Simulation summary

Calculations on cubic Pd2AgZn in Fm-3m, no. 225 (at 16 GPa) with LDA (remark: without LO-TO splitting) yield a highest Γ-point phonon frequency of 248 1/cm.

Calculations on C54 TiGe2 in Fddd (-0.5% uniaxial strain along [001]) with PET-OMAD-S (machine-learned potential) (remark: without LO-TO splitting) yield a highest Γ-point phonon frequency of 317 1/cm.

Calculations on hexagonal iron monoboride (FeB) in P-6m2, no. 187 with CHGNet 0.3.0 (machine-learned potential) (remark: without LO-TO splitting) yield a highest Γ-point phonon frequency of 547 1/cm.

With GGA-PBEsol, we obtain for tetragonal Rb3TlCl4 in I4/mmm, no. 139 (-1.5% biaxial strain in the (100) plane) (remark: without LO-TO splitting) a highest Γ-point phonon frequency of 143 1/cm.

Calculations on trigonal YSc3In2N6 in P3m1, no. 156 with HSE (remark: without LO-TO splitting) yield a highest Γ-point phonon frequency of 655 1/cm.

Calculations on trigonal MgLaCu2Zn2 in P-3m1, no. 164 (on the lattice of MgLaAu2Zn2) with HSE (remark: without LO-TO splitting) yield a highest Γ-point phonon frequency of 199 1/cm.

Calculations on rhombohedral CNH6F in R3m, no. 160 with r2SCAN+D3(BJ) (remark: without LO-TO splitting) yield a highest Γ-point phonon frequency of 3136 1/cm.

With r²SCAN, we obtain for MgGeN2 in P63/mmc (on the lattice of FeGeN2) (remark: without LO-TO splitting) a highest Γ-point phonon frequency of 962 1/cm.

With r²SCAN, we obtain for Cd2Mg2STe3 in Pmm2 (remark: without LO-TO splitting) a highest Γ-point phonon frequency of 300 1/cm.

Calculations on Cu2CoSiS4 in I-42m with r²SCAN (remark: not the ground state; without LO-TO splitting) yield a highest Γ-point phonon frequency of 488 1/cm.

With GGA-PBEsol, we obtain for rhombohedral Na2ZnO2 in R-3m, no. 166 (on the lattice of Na2NiO2) (remark: without LO-TO splitting) a highest Γ-point phonon frequency of 436 1/cm.

With r²SCAN, we obtain for orthorhombic Cs2Rb2NaAg3S4 in Fmm2, no. 42 (on the lattice of Cs2Rb2K3NaS4) (remark: without LO-TO splitting) a highest Γ-point phonon frequency of 187 1/cm.

Calculations on cubic TiAg3Se4 in P-43m, no. 215 with MACE-MPA-0 (machine-learned potential) (remark: without LO-TO splitting) yield a highest Γ-point phonon frequency of 269 1/cm.

Calculations on trigonal mercury(II) fluoride (HgF2) in P3m1, no. 156 with r2SCAN+rVV10 (remark: without LO-TO splitting) yield a highest Γ-point phonon frequency of 302 1/cm.

With rVV10, we obtain for trigonal SnIn4Te7 in P-3m1, no. 164 (remark: without LO-TO splitting) a highest Γ-point phonon frequency of 137 1/cm.

Calculations on rhombohedral RbLi2Sb in R-3m, no. 166 with HSE12 (remark: without LO-TO splitting) yield a highest Γ-point phonon frequency of 377 1/cm.